When neutral antisite germanium on the zirconium sublattice in ZrGeTe4 (Cmc21) (supercell size: 36 atoms) is calculated with HSE06 hybrid DFT, the calculated gap between filled and empty levels is 0.381 eV.